First-principles data

Calculations on Li2ZnGeO4 (Pc) with r2SCAN meta-GGA (remark: signs depend on the cell's orientation) yield a piezoelectric charge coefficient d11 of -8.6 pC/N, a piezoelectric charge coefficient d12 of 3.3 pC/N, a piezoelectric charge coefficient d13 of 4.8 pC/N, a piezoelectric charge coefficient d15 of 0.8 pC/N, a piezoelectric charge coefficient d24 of -1.1 pC/N and a piezoelectric charge coefficient d26 of 8.1 pC/N. With r2SCAN+U and HSE06, we obtain for Bi2FeTiO6 (P1) (remark: signs depend on the cell's orientation) a piezoelectric charge coefficient d21 of 55.5 pC/N, a piezoelectric charge coefficient d22 of -71.9 pC/N, a piezoelectric charge coefficient d23 of -10.3 pC/N, a piezoelectric charge coefficient d24 of 107 pC/N, a piezoelectric charge coefficient d25 of -28.9 pC/N and a piezoelectric charge coefficient d26 of -15.6 pC/N. With r2SCAN+U and HSE06, we obtain for NiScTeO6 (P42nm) (remark: signs depend on the cell's orientation) a piezoelectric charge coefficient d15 of -12.0 pC/N, a piezoelectric charge coefficient d31 of -2.2 pC/N and a piezoelectric charge coefficient d33 of 2.0 pC/N. Calculations on CdZn2Se3 (Cc) with r2SCAN+rVV10 and r2SCAN (remark: signs depend on the cell's orientation) yield a piezoelectric charge coefficient d11 of -1.7 pC/N, a piezoelectric charge coefficient d12 of 1.8 pC/N, a piezoelectric charge coefficient d13 of 0.0 pC/N, a piezoelectric charge coefficient d15 of -1.7 pC/N, a piezoelectric charge coefficient d24 of -2.0 pC/N and a piezoelectric charge coefficient d26 of 3.4 pC/N. With r2SCAN+rVV10 and PBEsol+U, we obtain for BaFe2Se3 (Pmc2_1) (remark: signs depend on the cell's orientation) a piezoelectric charge coefficient d15 of -6.1 pC/N, a piezoelectric charge coefficient d24 of -4.7 pC/N, a piezoelectric charge coefficient d31 of 2.7 pC/N, a piezoelectric charge coefficient d32 of 0.6 pC/N and a piezoelectric charge coefficient d33 of -7.3 pC/N. With r2SCAN+rVV10 and r2SCAN, we obtain for Zn3In2Se6 (R3) (remark: signs depend on the cell's orientation) a piezoelectric charge coefficient d11 of 2.5 pC/N, a piezoelectric charge coefficient d14 of 1.4 pC/N, a piezoelectric charge coefficient d15 of -7.1 pC/N, a piezoelectric charge coefficient d22 of 0.1 pC/N, a piezoelectric charge coefficient d31 of -1.6 pC/N and a piezoelectric charge coefficient d33 of 2.8 pC/N. Calculations on Bi2MgTiO6 (P1) with r2SCAN meta-GGA (remark: signs depend on the cell's orientation) yield a piezoelectric charge coefficient d11 of -26.6 pC/N, a piezoelectric charge coefficient d12 of -13.4 pC/N, a piezoelectric charge coefficient d13 of 15.1 pC/N, a piezoelectric charge coefficient d14 of -14.6 pC/N, a piezoelectric charge coefficient d15 of 55.3 pC/N and a piezoelectric charge coefficient d16 of -19.4 pC/N. Calculations on AgAlTe2 (I-42d) with r2SCAN+rVV10 and r2SCAN (remark: signs depend on the cell's orientation) yield a piezoelectric charge coefficient d14 of 5.6 pC/N and a piezoelectric charge coefficient d36 of 0.2 pC/N. Calculations on MgMn4O8 (Pc) with r2SCAN+U and HSE06 (remark: signs depend on the cell's orientation) yield a piezoelectric charge coefficient d31 of 1.0 pC/N, a piezoelectric charge coefficient d32 of -0.8 pC/N, a piezoelectric charge coefficient d33 of -0.2 pC/N and a piezoelectric charge coefficient d35 of 0.5 pC/N. With r2SCAN meta-GGA, we obtain for KNdP4O12 (P2_1) (remark: signs depend on the cell's orientation) a piezoelectric charge coefficient d34 of 3.1 pC/N and a piezoelectric charge coefficient d36 of 1.3 pC/N. With r2SCAN meta-GGA, we obtain for MgZrNi2Sb2 (I-42d) (remark: signs depend on the cell's orientation) a piezoelectric charge coefficient d14 of 1.8 pC/N and a piezoelectric charge coefficient d36 of 2.2 pC/N. With r2SCAN+rVV10 and r2SCAN, we obtain for MgSnAsP (I2_12_12_1) (remark: signs depend on the cell's orientation) a piezoelectric charge coefficient d14 of 2.9 pC/N, a piezoelectric charge coefficient d25 of 2.9 pC/N and a piezoelectric charge coefficient d36 of 3.0 pC/N. With r2SCAN and HSE06, we obtain for Sr3O2(AsO4) (Cmc2_1) (remark: signs depend on the cell's orientation) a piezoelectric charge coefficient d15 of 2.5 pC/N, a piezoelectric charge coefficient d24 of -3.3 pC/N, a piezoelectric charge coefficient d31 of 0.7 pC/N, a piezoelectric charge coefficient d32 of -3.0 pC/N and a piezoelectric charge coefficient d33 of -2.5 pC/N. With r2SCAN+rVV10 and r2SCAN, we obtain for Mg2CdTeSe2 (Cmc2_1) (remark: signs depend on the cell's orientation) a piezoelectric charge coefficient d15 of -11.9 pC/N, a piezoelectric charge coefficient d24 of -12.4 pC/N, a piezoelectric charge coefficient d31 of -3.4 pC/N, a piezoelectric charge coefficient d32 of -3.9 pC/N and a piezoelectric charge coefficient d33 of 7.5 pC/N. Calculations on Ca4Mg4Fe3H22 (P-43m) with r2SCAN meta-GGA (remark: signs depend on the cell's orientation) yield a piezoelectric charge coefficient d14 of 3.8 pC/N. Calculations on GdY7O12 (I2_12_12_1) with r2SCAN and HSE06 (remark: signs depend on the cell's orientation) yield a piezoelectric charge coefficient d14 of 0.0 pC/N, a piezoelectric charge coefficient d25 of 0.1 pC/N and a piezoelectric charge coefficient d36 of 0.1 pC/N. Calculations on AgIn3Se5 (P1) with r2SCAN+rVV10 and r2SCAN (remark: signs depend on the cell's orientation) yield a piezoelectric charge coefficient d11 of 3.6 pC/N, a piezoelectric charge coefficient d12 of 0.9 pC/N, a piezoelectric charge coefficient d13 of -4.3 pC/N, a piezoelectric charge coefficient d14 of -8.0 pC/N, a piezoelectric charge coefficient d15 of 1.8 pC/N and a piezoelectric charge coefficient d16 of 0.5 pC/N. With r2SCAN meta-GGA, we obtain for Na2In2SiS6 (Cc) (remark: signs depend on the cell's orientation) a piezoelectric charge coefficient d11 of 15.9 pC/N, a piezoelectric charge coefficient d12 of -10.6 pC/N, a piezoelectric charge coefficient d13 of -7.6 pC/N, a piezoelectric charge coefficient d15 of -0.6 pC/N, a piezoelectric charge coefficient d24 of 13.1 pC/N and a piezoelectric charge coefficient d26 of -6.0 pC/N. Calculations on Cu3Fe4V6O24 (P1) with r2SCAN+U and HSE06 (remark: signs depend on the cell's orientation) yield a piezoelectric charge coefficient d21 of -0.4 pC/N, a piezoelectric charge coefficient d22 of 0.2 pC/N, a piezoelectric charge coefficient d23 of 0.6 pC/N, a piezoelectric charge coefficient d24 of 2.3 pC/N, a piezoelectric charge coefficient d25 of -1.1 pC/N and a piezoelectric charge coefficient d26 of -1.1 pC/N. Calculations on Sm3NiAlS7 (P6_3) with r2SCAN and HSE06 (remark: signs depend on the cell's orientation) yield a piezoelectric charge coefficient d14 of -0.7 pC/N, a piezoelectric charge coefficient d15 of 2.9 pC/N, a piezoelectric charge coefficient d31 of 5.8 pC/N and a piezoelectric charge coefficient d33 of -15.6 pC/N. Calculations on SrCaTi2N4 (P4mm) with r2SCAN meta-GGA (remark: signs depend on the cell's orientation) yield a piezoelectric charge coefficient d15 of -21.0 pC/N, a piezoelectric charge coefficient d31 of -0.7 pC/N and a piezoelectric charge coefficient d33 of 1.3 pC/N. With r2SCAN+U and HSE06, we obtain for ZnCoAl4O8 (F-43m) (remark: signs depend on the cell's orientation) a piezoelectric charge coefficient d14 of -0.2 pC/N. Calculations on hexagonal YGaO3 (P6_3cm) with r2SCAN meta-GGA (remark: signs depend on the cell's orientation) yield a piezoelectric charge coefficient d15 of 0.6 pC/N, a piezoelectric charge coefficient d31 of -0.3 pC/N and a piezoelectric charge coefficient d33 of 0.5 pC/N. With r2SCAN meta-GGA, we obtain for CaBi2SnO6 (R3) (remark: signs depend on the cell's orientation) a piezoelectric charge coefficient d11 of -83.6 pC/N, a piezoelectric charge coefficient d14 of -138 pC/N, a piezoelectric charge coefficient d15 of -211 pC/N, a piezoelectric charge coefficient d22 of -129 pC/N, a piezoelectric charge coefficient d31 of -8.6 pC/N and a piezoelectric charge coefficient d33 of -16.0 pC/N.